* F at the Σ19 (116)[1-10] STGB in bcc Mo, one solute per 0.61 nm² of boundary area: DFT-PBEsol (remark: only its sign in r2SCAN was checked against measurements) Rice-Wang change in the work of separation per solute atom (negative if embrittling) (solute at its most stable site on either fracture surface) -2.58 eV
* Al at the [-111] Σ13 (431) symmetric tilt grain boundary in fcc Cu, one solute per 0.98 nm² of boundary area: RPBE (remark: only its sign in r2SCAN was checked against measurements) Rice-Wang change in the work of separation per solute atom (negative if embrittling) (solute at its most stable site on either fracture surface) 0.09 eV
* S atom at the [1-100]-axis symmetric tilt grain boundary on the (11-23) plane of hcp Ru, one solute per 0.83 nm² of boundary area: DFT-PBEsol (remark: only its sign in r2SCAN was checked against measurements) Rice-Wang change in the work of separation per solute atom (negative if embrittling) (solute at its most stable site on either fracture surface) -2.80 eV